Calculated properties

single Al adatom at an A step (with a square microfacet) of Pd(111) by transition-state theory on r2SCAN+rVV10 with PBEsol's prefactor (remark: this method missed its lab check on barriers; the adatom is metastable, as it's lower once it enters or rearranges the surface; the slab's magnetism may be an artefact) -> per-path rate constant for hopping along the foot of the step at 25 °C 700 s⁻¹, per-path rate constant for hopping along the foot of the step at 100 °C 71000 s⁻¹, per-path rate constant for hopping along the foot of the step at 250 °C 1.4e+07 s⁻¹, per-path rate constant for hopping along the foot of the step at 400 °C 2.6e+08 s⁻¹
the gas-phase dissociative electron attachment e⁻ + W(O)Et4 → W(O)Et3 + C2H5⁻ by r2SCAN-D4//ωB97X-D3(BJ) (remark: not checked against measurements) -> reaction threshold energy from thermochemistry at 0 K 2.15 eV
interstitial O near the interface of amorphous Al2O3 on amorphous In3GaZn2O8, 2.2 Å into the amorphous Al2O3 from interface 1, bonded to 1 Al + 1 In + 1 O at charge +2, bonded to 2 Al + 1 In at charge -2, Fermi level at the VBM of amorphous In3GaZn2O8, against O2 molecules by HSE06 hybrid DFT (remark: one site in one model; not checked against measurements) -> E^f (q = +2) 0.08 eV, E^f (q = +1) 0.08 eV, E^f (q = 0) 1.25 eV
unpassivated (110) face of rutile-structured TiO$_2$, ordered monolayer of C6H6O (R-OH → RO* + H*, R = phenyl, H* on a surface anion), 2-molecule cell, 5.23 molecules/nm² by r2SCAN+rVV10 on rev-vdW-DF2 geometries (remark: this kind of calculation missed its lab check; sensitive to the slab's thickness; such changes were mostly too negative; not every molecule is bonded to the surface; protons moved, so the layer isn't quite the equation's product) -> change in work function after coating, taken as the vacuum-level step with band bending neglected -1.30 eV
bare Ni(111) surface, C atom (in C6H18N3Ti; bonded to 3 H and N; one of 6 alike) of the adsorbed product of the step Ti(NMe2)4 → Ti(NMe2)3* + NMe2*, adsorbate coverage of 1.20 per nm² by r2SCAN on r2SCAN+rVV10 geometries (remark: the product may have lower forms) -> Bader charge on C in the ground state 0.38 e, range (max − min) of C 1s shifts over like atoms in the initial-state approximation 0.41 eV
wurtzite GaN, Fe dopant on a Ga site complexed with a vacancy on the N sublattice, overall spin moment 5 μB when the defect charge is +3, 4 μB when it is +2, metastable arrangement when it is +3 by HSE06 hybrid DFT (remark: one charge would lose its carrier to a band; such values missed their lab check) -> emission bandwidth at 0 K for electron capture by a center of charge +3 0.34 eV
As_Ga in the vicinity of the Al$_2$O$_3$/In$_{0.5}$Ga$_{0.5}$As(001) (As-terminated) interface, 5.4 Å into the In0.5Ga0.5As from interface 2, the lower As-terminated (001) face of In0.5Ga0.5As against Al2O3, at a site bonded to 4 As, Fermi level at the VBM of In0.5Ga0.5As, against grey As and α-Ga by HISS (remark: one site in one model; not converged with the cell's size; a hybrid's energy for a metal is a doubtful reference; not checked against measurements) -> E^f (q = -2) 4.30 eV
near-interfacial Si-site C in the SiO$_2$/4H-SiC(1$\bar{1}$00) system, d = 0.3 Å into 4H-SiC (interface 2), bonds to 3 C + 1 O by HSE06 hybrid DFT (remark: one site in one model; a metastable level; this method missed its lab check; includes rebonding) -> vertical (+1 → 0) level relative to the valence band maximum of 4H-SiC 1.66 eV, E$_{rel}$ (q: +1 → 0, after the vertical transition) 1.48 eV, ΔQ (+1/0) 5.0 amu^½ Å
hexagonal RuTiP [P$\bar{6}$2m], (0001) single crystal, transport along [11$\bar{2}$0], fully diffuse surface scattering (p = 0) by RPBE + a Boltzmann size-effect model (remark: not checked against measurements; its bulk resistivity comes from a calculation that missed its lab check; the phonons aren't converged; the lattice has imaginary phonons at 295 K in one or more functionals; the mean free path is too short for Boltzmann transport to be reliable) -> ρ$_{film}$ (5 nm, 295 K) 837 micro-ohm cm, ρ$_{film}$ (10 nm, 295 K) 818 micro-ohm cm, ρ$_{film}$ (20 nm, 295 K) 808 micro-ohm cm
aqueous half-reaction [Fe(C10H12N2O8)(H2O)]⁻ + e⁻ ⇌ [Fe(C10H12N2O8)]²⁻ + H2O, ligand, in any protonation state: ethylenediaminetetraacetate by PBE0-D3(BJ)/SMD//B3LYP-D4 with no outer waters and a literature proton hydration energy (remark: the same calculation in ωB97M-V/SMD missed its lab check; the method's mean absolute error on like measurements is 0.38 V) -> standard reduction potential E° versus the standard hydrogen electrode 0.03 V
(101) surface of α-cristobalite SiO$_2$ with 4.9 Q³ silanols per nm², reaction O-W(NtBu)2(NMe2)* + H → O-W(NtBu)2(NMeCH2)* + H2 (hydrogen abstraction by a radical; following O-H* + W(NtBu)2(NMe2)2 → O-W(NtBu)2(NMe2)* + HNMe2; the grafted W is bonded to one O of the surface), periodic cell with a 1.63 nm² cross section by r2SCAN+rVV10 (remark: not checked against measurements) -> E$_{act}$ (adsorbed reactants → TS) 0.03 eV, barrier height measured from the separated reactants -0.03 eV, activation barrier for the reverse reaction, starting from the adsorbed products 0.67 eV, effective barrier with desorption included (largest climb from any state to a later one along the reaction path) 0.05 eV
pristine TiN(100) surface, reaction SiH2I2 → SiH2I* + I* (dissociative adsorption), 1.16 nm² slab cell by r2SCAN+rVV10 (remark: this method missed its lab check on barriers; a barrierless path may exist; its electronic state is in doubt) -> barrier height referenced to the adsorbed state 0.10 eV, E$_{TS}$ − E(separated reactants) -2.47 eV, energy barrier of the reverse step 0.07 eV